Simulation summary

Within AM05, KBrCl₂ (R3̄m) is found to have a theoretical smallest direct gap of 2.582 eV.

BaPtGa (P-6m2) was studied in r2SCAN, where its density equals 8.329 g/cm³, its mean distance to the nearest neighbour equals 2.852 Å, its lattice constant a equals 4.386 Å, its lattice constant c equals 4.813 Å and its mean distance from the Ga site to its 3 nearest neighbours equals 2.532 Å.